BF3 on clean β-Si3N4(0001), coverage 0.67 per nm², intact by rev-vdW-DF2//r2SCAN+rVV10 (remark: not checked against measurements; the surface is metastable, as it has a lower form; at best metastable, as a reacted form is lower in r2SCAN+rVV10) → electronic adsorption energy ΔE_ads, exothermic negative -0.33 eV
near-interfacial V_N in an amorphous Al2O3/Si3N4 bilayer, both layers amorphous, 0.3 Å into the amorphous Si3N4 from interface 1, total charge +1, reaction: among the atoms of the N vacancy + H2, a step that breaks Si-Si, Al-O, Al-O and H-H and forms Si-H, Si-H, Al-O and Al-H by HISS + transition-state theory with a kT/h prefactor (remark: one path at one site in one model; a more direct path may be much lower; not checked against measurements) → log₁₀ of the forward reaction rate (s⁻¹) including zero-point energy at 125 °C 4.0, log₁₀ of the forward reaction rate (s⁻¹) including zero-point energy at 400 °C 7.9, log10 of the ZPE-corrected reverse rate constant in s⁻¹ at 125 °C -4.0, log10 of the ZPE-corrected reverse rate constant in s⁻¹ at 400 °C 3.2
4H-SiC (P63mc), As on Si's site next to Mg on Si's site, 4H polytype, charge +1, spin 1, on the hexagonal site of Si and the quasi-cubic site of Si, about Cs symmetry, nucleus: C with 4 Si at 1.88 to 1.89 Å, 2.88 Å from the atom with the most spin, mean of 2 alike by HSE → smallest-magnitude principal value of the ¹³C hyperfine tensor 4.16 MHz, A(¹³C) principal value (second largest in magnitude) 4.28 MHz, ¹³C hyperfine tensor eigenvalue with the largest absolute value 14.1 MHz, core spin-polarisation contribution to the ¹³C Fermi contact term -3.54 MHz
ordered Hf0.5Zr0.5O2 (Pc), Au substituting for Hf, net spin 0 μB at charge -1 and 1 μB at charge -2 by HSE (remark: the host also self-traps holes; such values missed their lab check) → full width at half maximum of the emission band at 0 K for hole capture at charge -2 0.58 eV
O dangling bond (backed by one Si) with added F near the interface of SiO2 on Si0.75Ge0.25(001) strained to Si, 5.4 Å into the amorphous SiO2 from interface 1 by HSE (remark: one site in one model; the passivant doesn't stay bonded at the defect; the defect moves or rebonds away from this site) → total spin magnetisation in charge state -2 0.00 μ_B, d_min of the F atom (bond to Si, q = -2) 1.691 angstrom, IAO charge of the F atom, charge state -2 -0.62 e
amorphous In-Zn-O with In:Zn = 1:5, Zn atom (bonded to 5 O; to 4 O without the defect; 2.17 Å from the defect) at interstitial H (charge -1; as a hydroxyl; nearest metals Zn at 2.2 Å, Zn at 2.3 Å, Zn at 2.4 Å, Zn at 2.4 Å and Zn at 2.5 Å) by HSE06 on r2SCAN geometries (remark: such values missed their lab check; a learned potential made the glass; metals trap two of the electrons, and in HSE06 such forms are almost never as stable as charge +1; includes a lasting rearrangement of the glass) → ⁶⁷Zn quadrupole coupling C_Q (eQV_zz/h) 15.0 MHz
monoclinic HfO2 (P21/c), pair made of Ti substituting for Hf and Y substituting for Hf, charge 0, spin 1/2, about C1 symmetry, nucleus: Ti with 6 O at 1.84 to 2.15 Å, part of the defect, 2.79 Å from the atom with the most spin by PBEsol on HSE06 geometries (remark: a lower, rearranged state exists) → Voronoi spin population of the atom -0.016 electrons
amorphous InGaZnO4 with 6.9 OH per nm², band of the C-C stretch of CH3 bonded to C (the lower in wavenumber of 2 such; 2 modes per cell) at the reacting site before the step O-SiH2(NEt2)* + H2O → O-SiH2(OH)* + HNEt2 (earlier: SiH2(NEt2)2 binds at O-H and loses NEt2 as HNEt2), 1.2 nm² cell by r2SCAN+rVV10 (remark: such values missed their lab check in r2SCAN+rVV10; one small patch, and a learned potential made the glass) → intensity-weighted mean harmonic frequency 937 cm-1
La on Ru's site in amorphous Ru37Ta37N26, mean over sites by r²SCAN (remark: a learned potential made the glass) → Bader charge of La 1.01 e, volume of the Bader basin of La 17.9 Å^3, atomic magnetic moment of La 0 μ_B, d_NN of La 2.54 angstrom
F/HfN(100) with 9.8 F atoms nm⁻² adsorbed on the originally clean surface, 0.81 nm² cell by r2SCAN+rVV10 (remark: a rebuilt layer, which a real surface needn't reach; r2SCAN+rVV10's magnetism here may be an artefact) → work function Φ 5.12 eV, work function shift with respect to the unmodified surface 2.67 eV
Al2MgO4 spinel, interstitial Si atom by r2SCAN with HSE06 band edges (remark: a lower state may be missing) → lowest stable charge state q -2 e
missing oxygen atom near the interface of o-Hf0.5Zr0.5O2(100) on a-Al2O3, 2.3 Å into the amorphous Al2O3 from interface 1, at a site bonded to 3 Al by HSE (remark: one site in one model) → total spin magnetisation in charge state +2 0.00 μ_B, smallest Al-Al interatomic distance across the vacant site (charge state +2) 3.18 angstrom
gaseous GeH4, name: germane by binary-encounter-Bethe (BEB) theory on G0W0 levels//ωB97X-D3(BJ) (remark: not checked against measurements) → electron-impact TICS at 200 eV 3.52 Å², electron-impact TICS at 500 eV 1.93 Å², electron-impact TICS at 1000 eV 1.14 Å²
a-In2O3, reaction In-O + NH3 → In-NH2 + H-O of one molecule with one In-O bond, at one 2.1 Å bond picked for a low transition state, with the attacked In bonded to 5 O, and the leaving O to 4 In at angles of 109°, 122° and 123° to the bond by r2SCAN+rVV10 (remark: this method missed its lab check on reaction energies; a learned potential made the glass; other bonds change too; the search is unsure in glasses with a metal; includes a lasting rearrangement of the glass) → product-state energy with the free molecule plus empty glass as the zero of energy (negative = more stable) 0.61 eV
m-O2Zr, pair made of Si substituting for Zr and Y substituting for Zr, charge 0, spin 1/2, about C1 symmetry by PBEsol on HSE06 geometries (remark: a lower, rearranged state exists) → summed spin population Σρ(O) 1.02 electrons, summed spin population Σρ(Si) 0.00 electrons, summed spin population Σρ(Y) 0.00 electrons, summed spin population Σρ(Zr) -0.02 electrons
theta-Al2O3 (C2/m), pair made of N substituting for O and an interstitial H atom, charge -1, spin 1/2, on the O site with 3 Al at a mean 1.83 Å, about Cs symmetry by DD-PBE0 on HSE06 geometries (remark: this charge is never the stable one) → summed spin population Σρ(Al) 0.34 electrons, summed spin population Σρ(H) 0.27 electrons, summed spin population Σρ(N) 0.13 electrons, summed spin population Σρ(O) 0.26 electrons
Au (Fm-3m), freestanding 0.71-nm-thick (111)-oriented thin film, 3 atomic layers, with 6.8 H atoms/nm² adsorbed in an ordered layer on the top face by r²SCAN (remark: the adsorbed layer is unstable against desorbing as molecules) → z(H) − z(highest film atom) 0.64 angstrom, shortest H–Au adsorbate–substrate distance 1.86 angstrom
reaction Ni(CH2CHCH2)(Cp)* → Ni(CH2CHCH)(Cp)* + H* on Ni/Si-terminated NiSi(111) precovered with 1.7 CH2CHCH2 per nm², 1.16 nm² cell by RPBE//rev-vdW-DF2 → intrinsic activation energy of the surface step, from the adsorbed reactant 1.20 eV, energy of the activated complex relative to the reactant in the gas phase 0.93 eV
porous organosilicate glass (SiCOH) with two methyl groups to three Si (modelled as Si27C18O45H54), reaction Si-CH3 + HBr → Si-Br + CH4 of one molecule with one Si-CH3 bond, at one 1.84 Å bond picked as typical, with the attacked Si bonded to 3 O and 1 C, and the leaving C to 3 H and 1 Si at angles of 110°, 111° and 111° to the bond, in the product by r2SCAN+rVV10 (remark: the glass is a bond-switching model) → q_Bader(attacked Si) 3.15 e, Bader charge of the bromine from the molecule -0.71 e
ordered In0.25Al0.75P (P-43m), Be substituting for Al, an ordered alloy, with the pure elements as reservoirs by rev-vdW-DF2 with HSE06 band edges (remark: not checked against measurements) → defect formation energy with E_F halfway between the VBM and CBM 0.87 eV, favored charge state for the Fermi level at the gap center -1 e
W (Im-3m), dissolved Bi by RPBE on r2SCAN geometries (remark: the same calculation in r2SCAN missed its lab check on differences between solutes) → activation energy for vacancy-mediated diffusion at equilibrium, referenced to the most stable site 4.32 eV
a-MgSiO3, one He atom, at one cell's bottleneck, in a ring of 2 Mg, 3 Si and 5 O atoms, centred 1.82 Å from the nearest atom of the undisturbed glass, closest contact He to Mg 1.88 Å, at the transition state by r2SCAN+rVV10 (remark: a learned potential made the glass) → Bader charge on He -0.04 e, largest shift in position of a host atom 0.28 angstrom, strain energy E_strain of the host glass 0.17 eV
La2O3(0001) (hexagonal, hydroxylated, 10.0 OH/nm²), band of the bend of OH bonded to three La (the higher in wavenumber of 2 such; one mode per cell) at the reacting site before the step O-H* + SiMe3(NMe2) → O-SiMe3* + HNMe2, 1.2 nm² cell by rev-vdW-DF2 (remark: such values missed their lab check in r2SCAN+rVV10; one of several forms of this termination) → ω_harm 509 cm-1
As2Se3 (C2/m), interstitial Ta by r2SCAN+rVV10 with HSE06 band edges (remark: a lower state may be missing; the guest may have taken a host atom's site; spin-orbit coupling matters here, and is left out; less sure for a partly filled d or f shell; a charge may not be stable; an unsure finite-size correction; this method missed its lab check) → charge-state transition level (5+/4+) referenced to the VBM 0.07 eV, charge-state transition level (5+/4+) under the CBM 0.99 eV